Calculated properties

KNa2TlBr2Cl2 (P2/m, monoclinic) was studied in LDA (VWN) (remark: doubtful: it includes the strain energy of another functional's geometry), where its energy of mixing from KNa2TlCl4 and KNa2TlBr4 in the P2/m structure equals 12.53 meV/atom.